Computed values

FeNi₃ (space group Fm3̄m, cubic) by MEAM (force field) (remark: doubtful: the cell and its end members may not have kept one structure) → alloy formation energy referenced to the Im3̄m phases of iron and nickel -47.14 meV per atom